Calculated properties

the study of a defect (r2SCAN+rVV10, against HSE06's band edges) run on Zn3BeTe4 (#160), H in an interstitial position (H(i)) finished: E_form (mid-gap Fermi level, growth conditions favoring the defect) = 1.13 eV
the study of a defect (r2SCAN+rVV10, against HSE06's band edges) run on Na5In4I9 (#139), H in an interstitial position (H(i)) finished: E_form (mid-gap Fermi level, growth conditions favoring the defect) = 1.23 eV
the study of a defect (r2SCAN, against HSE06's band edges) run on Y6Ge2SiS14 (P3), interstitial H finished: E_form (mid-gap Fermi level, growth conditions favoring the defect) = 1.38 eV
the study of a defect (r2SCAN, against HSE06's band edges) run on CuHgBeAlTe4 (I-4), interstitial H finished: E_form (mid-gap Fermi level, growth conditions favoring the defect) = 1.31 eV
the study of a defect (r2SCAN, against HSE06's band edges) run on BaZnS2 (#62), S-site Sb (Sb(S)) finished: E_form (mid-gap Fermi level, growth conditions favoring the defect) = 1.27 eV
the study of a defect (r2SCAN, against HSE06's band edges) run on InGaO3 (#62), In-site Sn (Sn(In)) finished: E_form (mid-gap Fermi level, growth conditions favoring the defect) = -1.41 eV
the study of a defect (r2SCAN+rVV10, against HSE06's band edges) run on In2Ga7AlAs10 (P1), interstitial H finished: E_form (mid-gap Fermi level, growth conditions favoring the defect) = 2.01 eV
the study of a defect (r2SCAN, against HSE06's band edges) run on beta-ZnP2, P-site Si (Si(P)) finished: E_form (mid-gap Fermi level, growth conditions favoring the defect) = 1.28 eV
the study of a defect (r2SCAN, against HSE06's band edges) run on Ti3O3N2 (Cmcm), Al on Ti's site finished: E_form (mid-gap Fermi level, growth conditions favoring the defect) = 1.46 eV
the study of a defect (r2SCAN+rVV10, against HSE06's band edges) run on ZnIn2SnN4 (#31), N-site O (O(N)) finished: E_form (mid-gap Fermi level, growth conditions favoring the defect) = -0.58 eV
the study of a defect (r2SCAN+rVV10, against HSE06's band edges) run on chalcopyrite CuAlTe2, Cu-site Ni (Ni(Cu)) finished: E_form (mid-gap Fermi level, growth conditions favoring the defect) = 0.76 eV
the study of a defect (r2SCAN+rVV10, against HSE06's band edges, with one trapped carrier's self-interaction removed) run on BaCdSiTe4 (#40), vacant Cd site (Vac(Cd)) finished: E_form (mid-gap Fermi level, growth conditions favoring the defect) = 1.39 eV
the study of a defect (r2SCAN, against HSE06's band edges) run on Sr2Sc2O5 (#12), H in an interstitial position (H(i)) finished: E_form (mid-gap Fermi level, growth conditions favoring the defect) = 0.62 eV
the study of a defect (r2SCAN, against HSE06's band edges) run on Be2GaPN4 (#7), Na in an interstitial position (Na(i)) finished: E_form (mid-gap Fermi level, growth conditions favoring the defect) = 5.28 eV, Na_i formation energy (EF at midgap, elemental Na reference) = 5.04 eV
the study of a defect (r2SCAN, against HSE06's band edges, with one trapped carrier's self-interaction removed) run on ordered Mg0.75Zn0.25O (#217), Mg-site Li (Li(Mg)) finished: E_form (mid-gap Fermi level, growth conditions favoring the defect) = -0.45 eV
the study of a defect (r2SCAN+rVV10, against HSE06's band edges) run on P-Cu2WS4, H in an interstitial position (H(i)) finished: E_form (mid-gap Fermi level, growth conditions favoring the defect) = 1.69 eV, formation energy of H_i⁺ at the VBM = 0.60 eV
the study of a defect (r2SCAN, against HSE06's band edges) run on Cu3Cd2Zn2GaAl2Te8Se2 (#5), H in an interstitial position (H(i)) finished: E_form (mid-gap Fermi level, growth conditions favoring the defect) = 1.94 eV
the study of a defect (r2SCAN+rVV10, against HSE06's band edges) run on (As4S4)(S8)4 (#21), S-site P (P(S)) finished: E_form (mid-gap Fermi level, growth conditions favoring the defect) = 1.86 eV
the study of a defect (r2SCAN, against HSE06's band edges) run on chalcopyrite BeSnAs2, H in an interstitial position (H(i)) finished: E_form (mid-gap Fermi level, growth conditions favoring the defect) = 1.97 eV
the study of a defect (r2SCAN, against HSE06's band edges) run on MgZn3Se4 (I-42m), interstitial H finished: E_form (mid-gap Fermi level, growth conditions favoring the defect) = 1.95 eV
the study of a defect (r2SCAN, against HSE06's band edges) run on MgCdZn2S4 (#82), S-site P (P(S)) finished: E_form (mid-gap Fermi level, growth conditions favoring the defect) = 1.27 eV
the study of a defect (r2SCAN, against HSE06's band edges) run on ThHfSi2O8 (#15), O-site N (N(O)) finished: E_form (mid-gap Fermi level, growth conditions favoring the defect) = 1.45 eV
the study of a defect (r2SCAN, against HSE06's band edges) run on Cu2GeO3 (#9), O-site N (N(O)) finished: E_form (mid-gap Fermi level, growth conditions favoring the defect) = 1.76 eV
the study of a defect (r2SCAN, against HSE06's band edges) run on ordered Ga0.5Al1.5O3 (#146), F in an interstitial position (F(i)) finished: E_form (mid-gap Fermi level, growth conditions favoring the defect) = 4.39 eV, F_i formation energy (EF at midgap, elemental F reference) = 1.43 eV